Nb diffusion along the (101̄1)[12̄10] symmetric tilt grain boundary in hcp Ru was studied in PBEsol (remark: the same calculation in r2SCAN missed its lab check), where its E(substitutional Nb) − E(most stable Nb state there) equals 0.00 eV and its ΔE(Nb_Ru–V_Ru) vs. the lowest-energy Nb configuration there equals 2.07 eV.